First-principles data

formula, theory, remark, "intralayer hop rate per path on the terrace, 25 °C [s⁻¹]", "intralayer hop rate per path on the terrace, 100 °C [s⁻¹]", "intralayer hop rate per path on the terrace, 250 °C [s⁻¹]", "intralayer hop rate per path on the terrace, 400 °C [s⁻¹]"
"a single Cu adatom at a close-packed step, with Si in every second site of its edge, of Cu(100)", transition-state theory on r2SCAN+rVV10, this method missed its lab check on barriers; the added element's arrangement is assumed, 69, 9800, 2.8e+06, 6.5e+07
"a single Ru adatom at a B step (with a triangular microfacet), with Mg in every third site of its edge, of Ru(0001)", transition-state theory on PBEsol, "the same calculation in r2SCAN+rVV10 missed its lab check on barriers; the adatom is metastable, as it's lower once it enters or rearranges the surface; functionals disagree on its spin; the added element's arrangement is assumed", 0.14, 67, 78000, 3.9e+06
single Ir adatom at a B-type step on Ir(111) with Sn in every other edge site, transition-state theory on PBEsol with r2SCAN+rVV10's prefactor, "the same calculation in r2SCAN+rVV10 missed its lab check on barriers; the adatom is metastable, as it's lower once it enters or rearranges the surface; the added element's arrangement is assumed", 8.2e+06, 1e+08, 1.8e+09, 8.6e+09
"single Mo adatom at a close-packed step on Mo(110) with 50% Ta in the edge row, at every other site", transition-state theory on r2SCAN+rVV10, this method missed its lab check on barriers; the slab's magnetism may be an artefact; the added element's arrangement is assumed, 1.6, 430, 260000, 9e+06